{"compound": "orthorhombic Pt3Sb2", "space_group": "No. 72", "method": "r2SCAN", "nuclear quadrupole coupling constant (NQCC) of ¹²¹Sb [mm/s]": 5.68}
{"compound": "ThSbTe", "space_group": "P4/nmm", "method": "r2SCAN", "nuclear quadrupole coupling constant (NQCC) of ¹²¹Sb [mm/s]": 11.65}
{"compound": "monoclinic InSbSe4", "space_group": "No. 10", "method": "r2SCAN", "nuclear quadrupole coupling constant (NQCC) of ¹²¹Sb [mm/s]": 2.60}